Simulation summary

Compound, Functional, "La-F bond distance, center to ligand [angstrom]", IAO charge on the central La [e], q(La) of the central atom from Bader analysis [e]
gaseous LaF2, PBE0-D3(BJ), 2.058, 0.93, 1.50